DFT results

When tetragonal RbIF in I4/mmm is calculated with HSE06, the frequency of the lowest Γ-point optical mode (negative values denote imaginary frequencies) is 41.17 1/cm.
We ran r2SCAN on tetragonal AgTi₂ in I4/mmm (under uniaxial strain of -2% in the [100] direction) (remark: without LO-TO splitting) and found that its highest-frequency Γ mode without LO–TO splitting is 294 1/cm.